DFT results

tetragonal NbV2Rh3 [#123] by MACE-MPA-0 (machine-learned potential) => formation energy -0.39 eV per atom